Simulation summary

Q: What does rVV10 give for Ni3S4 [Fd-3m]?
A: The spin moment at the Ni site is 0.00 μ_B.

Q: What does vdW-DF2 give for Ni3S2 [R32]?
A: The spin moment at the Ni site is 0.00 μ_B.